## Ti$_3$Hf$_2$C$_2$N$_3$ (space group I4/mmm, tetragonal)
GGA-PBE results
theoretical bandgap energy: 0.00 eV